First-principles data

Q: What does RPBE on rescaled rev-vdW-DF2 geometries give for outward diffusion of H at the N-terminated ε-TaN(10-11) surface (the most weakly bound atom of an adsorbed layer of 9.5 H atoms/nm² (8 per cell), with the others left on the surface, from its most stable site up to 2.15 Å deep to that on the surface) (remark: not checked against measurements; the highest saddle may be that of a move along the surface; the saddle leads to a state with another adatom moved; not the effective barrier, as the route passes a lower minimum that would trap the atom)?
A: The energy of the saddle point relative to the starting site (without zero-point energy) is 1.30 eV.

Q: What does LAK ΔSCF on r²SCAN geometries give for a Zn atom (with a share of the trapped electrons; neighbours O at 2.00, 2.06 and 2.12 Å; nearest metal Ga at 2.55 Å; 2.35 Å from the defect) at interstitial H (charge -1; as a hydroxyl; nearest metals Ga at 2.3 Å, Zn at 2.3 Å, Zn at 2.6 Å, Zn at 2.7 Å and Zn at 2.8 Å) in amorphous mixed oxide of indium, gallium and zinc in the atomic proportions 1:3:6 (remark: not checked against measurements; a learned potential made the glass; metals trap two of the electrons, and in HSE06 such forms are almost never as stable as charge +1; without the cell's charged background, about 0.2 eV higher per unit of positive charge)?
A: The core-level Zn 2p binding-energy shift (relative to its element's mean in the defect-free film) is 0.02 eV.

Task: estimate the PBE0-D3(BJ) on r²SCAN+rVV10 geometries result for the reaction Si-O + HF → Si-F + H-O of one molecule with one Si-O bond in vitreous Na2Si2O5 (arithmetic mean across 3 typical bonds) (remark: the same calculation in r2SCAN+rVV10 missed its lab check on reaction energies; a learned potential made the glass; the search is unsure in glasses with a metal).
Answer: reaction energy (from the free gas and the empty glass, negative if favourable) 0.02 eV

Task: estimate the G0W0@ωB97X-D3(BJ)//ωB97X-D3(BJ) result for gaseous InH3(NH3) (name: amminetrihydridoindium).
Answer: binding energy of occupied level 1 (counted from the highest, with levels of like energy grouped) 9.8 eV

Q: What does r²SCAN+rVV10 give for a B atom (bonded to 3 F, and to O of the surface) of intact adsorbed BF3 on HfO2(001) (monoclinic, hydroxylated, bridging OH at 7.6 nm⁻²) (surface coverage 0.95 nm⁻²)?
A: The shortest bond length B-F is 1.38 Å, the longest bond length B-F is 1.50 Å, the bond length B-O (to the surface) is 1.46 Å and the height above the adsorbate-free surface's top heavy atom is 1.2 Å.

Task: estimate the ωB97M-V/SMD//B3LYP-D4 result for the aqueous reaction Si(NH2)(NHSiH3)3 + H3PO4 → NH3 + Si(NHSiH3)3(OP(O)(OH)2) (undissociated molecules at 1 mol/L in pure water, no explicit solvent) (remark: checked against only a few measurements).
Answer: Gibbs energy of reaction at 25 °C -46.8 kJ/mol and electronic energy of reaction -61.5 kJ/mol

Task: estimate the DD-PBE0 on HSE06 geometries result for the complex formed by aluminum-site hafnium and aluminum-site magnesium in wurtzite aluminum nitride (space group P63mc) (charge +1, spin 1/2, about Cs symmetry, nucleus: Al with 4 N at 1.89 to 1.90 Å, 2.85 Å from the atom with the most spin) (remark: the isotropic part lacks core polarization).
Answer: isotropic ²⁷Al hyperfine coupling a 9.28 MHz and axial ²⁷Al hyperfine coupling b (A∥ = a + 2b) 0.44 MHz

Task: estimate the HSE result for the complex formed by oxygen-site carbon and a copper interstitial in low quartz (silica) (overall spin moment 1 μB when the defect charge is -2, 0 μB when it is -3, metastable arrangement when it is -3) (remark: one charge is never the lowest (negative U); an unsure charge correction).
Answer: transition level above valence band (-2/-3) 7.10 eV and transition level below conduction band (-2/-3) 0.72 eV

Task: estimate the rev-vdW-DF2 result for Sb_Mo in Mo(111) (site depth 0.7 Å) (antimony relaxes away from the ideal site).
Answer: height of Sb above the clean surface's top atoms 0.16 Å, displacement of Sb from the lattice site 0.89 Å, distance from Sb to the nearest Mo 2.74 Å, Bader charge of Sb -0.40 e and largest displacement of a host atom 0.17 Å

Q: What does r²SCAN molecular dynamics give for the N recoil in hexagonal gallium nitride (space group P63mc) (hexagonal wurtzite lattice, struck atom bound to 4 gallium atoms, cell of 192 atoms at 0 K, a single 20.6 eV recoil in the [0.19 0.81 -1 0.17] direction, 14° from heading straight for a bonded atom, initial line of flight missing the gallium atom 1.9 Å ahead by 0.5 Å)?
A: The number of atoms left out of place (interstitial, shifted or on another element's site) is 2, the number of atoms that took a like atom's site is 0.00 and the final distance of the struck atom from its site is 1.7 Å.

Task: estimate the HSE result for Y on Ga's site in GaAlSb2 (space group P-4m2) (an ordered alloy).
Answer: only stable charge 0.00 e

Task: estimate the DD-r²SCAN result for oxygen-site fluorine in rutile (titanium dioxide) (μ_tot(q = +1) = 0 μB, μ_tot(q = 0) = 1 μB) (remark: depends on the cell's size; from an extrapolated curve; such values missed their lab check).
Answer: relaxation energy (charge 0, from the geometry of charge +1) 0.88 eV and Huang Rhys factor (charge 0, from the geometry of charge +1) 22